* K6GaBAs4 (space group C2): DFT-PBEsol heat of formation -0.3 eV atom⁻¹
* Ag2CdGeS3Se (space group Cm): DFT-PBEsol bulk modulus B 61 GPa
* ordered Al0.75Ga0.25N (space group P3m1): MACE-MPA-0 (machine-learned potential) lowest q = 0 optical phonon frequency ν_opt (minus sign if imaginary) 126.8 cm⁻¹
* ScMn2Ga4 (space group I4/mmm): DFT-r2SCAN calculated density 6.609 g/cm³, ⟨dNN⟩ 2.607 Å, cell parameter a 6.459 Å, c 5.225 Å, avg. NN distance at the Mn site (10 neighbors) 2.660 Å
* Ba3As2O8 (space group R-3m): rSCAN average electron effective mass 0.43 m_0
* Rb2Na2Au2SbP (space group Pm): PET-MAD-S 1.6+D3(BJ) (machine-learned potential) bulk modulus B 27 GPa
* MnN (space group I4/mmm), +2% biaxial strain in the (100) plane: DFT-r2SCAN D(E) averaged from about 0.4 eV below to about 0.4 eV above EF 0.302 states/eV per atom, highest spin moment of any atom 3.529 μ_B, strain energy 10.49 meV per atom, mean in-plane stress σ∥ (positive = tensile) 8.853 GPa [experiment: unstrained MnN (θ, tetragonally distorted rocksalt, I4/mmm): ordered moment = 3.3 μB (for Mn, 298 K, neutron powder diffraction)]
* GeC (space group R3m): DFT-r2SCAN calculated density 5.890 g/cm³, ⟨dNN⟩ 1.978 Å, cell parameter a 3.229 Å, c 63.41 Å, avg. NN distance at the Ge site (4 neighbors) 1.979 Å
* BaPdS2 (space group Cmcm), -3% biaxial strain in the (001) plane: DFT-HSE06 (remark: doubtful) hole conductivity effective mass (directional harmonic mean) 1.001 m_0
* BaLaZnNbO6 (space group P1), -2% uniaxial strain along [001]: MACE-MPA-0 (machine-learned potential) mean atomic volume 14 Å^3/atom
* Cd2CoSn (space group P63/mmc): DFT-r2SCAN mean atomic volume 19 Å^3/atom
* Ag4In3 (space group I4/mmm): DFT-PBEsol heat of formation 0.0 eV atom⁻¹
* UIn3 (space group Pm-3m): DFT-r2SCAN (remark: not the ground state) Debye temperature (elastic) 233.3 K [experiment: Debye temperature = 174 K (AuCu3 type, powder, 0 K, calorimetric, approximate, not corrected for antiferromagnetic contribution, low-temperature specific heat)]
* YZnPb (space group P63/mmc): DFT-r2SCAN calculated density 8.302 g/cm³, ⟨dNN⟩ 2.852 Å, cell parameter a 4.528 Å, c 16.29 Å, avg. NN distance at the Pb site (3 neighbors) 2.764 Å
* WCo (space group Pm-3m): DFT (LDA) (remark: not the ground state) net magnetic moment μ 0.0 μB per atom
* GdCu2 (space group Imma): DFT-PBEsol mean atomic volume 17 Å^3/atom
* ordered Ta3Te1.5S0.5 (space group Amm2): r2SCAN+D3(BJ) theoretical band gap Eg 0.0 eV
* AsInO3 (space group Pnma): SevenNet-l3i5 (machine-learned potential) bulk modulus B 100 GPa
* CaSnTeO6 (space group P312), +2% uniaxial strain along [1-100]: HSE06+BSE EB of the lowest-lying direct exciton 1.031 eV, n at 589 nm including e–h interaction 1.922
* Ca2C3 (space group Pnnm): MACE-MPA-0 (machine-learned potential) mean atomic volume 17 Å^3/atom
* C8H14O4 (space group P1), -1% biaxial strain in the (010) plane: r2SCAN+D3(BJ) (remark: doubtful) hole conductivity effective mass (directional harmonic mean) 4.076 m_0
* Hf2Ni4ZnGa (space group P-3m1), -1.6% uniaxial strain along [1-100]: mBEEF D(E) averaged from about 0.2 eV below to about 0.2 eV above EF 0.602 states/eV per atom
* Ag12In3Bi (space group Im-3m), -3.6% uniaxial strain along [001]: PET-OMAD-S (machine-learned potential) mean atomic volume 18 Å^3/atom
* Cr2MoAg12 (space group I4/m): DFT-r2SCAN (remark: doubtful) mean atomic volume 17 Å^3/atom